First-principles data

Compound	Space group	Case	Method	Result
Nb5Ga3	I4/mcm	(301) surface	r2SCAN meta-GGA	vacuum work function 4.1 eV
Ca2Zn3SeS4	I-4m2	-	HSE06 hybrid DFT	heat of formation -1.3 eV/atom